Calculated properties

low-density non-crystalline InGaZnO4 (mass density 4.75 g/cm³), Zn atom (bonded to 4 O; 2.40 Å from the defect) at interstitial H (charge -1; as a hydroxyl; nearest metals Zn at 2.4 Å, Zn at 2.4 Å, Zn at 2.5 Å, Zn at 2.5 Å and Ga at 2.6 Å) / DFT-r2SCAN (remark: such values missed their lab check; a learned potential made the glass; it may ionize in a larger cell; metals trap two of the electrons, and in HSE06 such forms are almost never as stable as charge +1) / ⁶⁷Zn quadrupolar coupling constant C_Q: 38.6 MHz / η (EFG): 0.87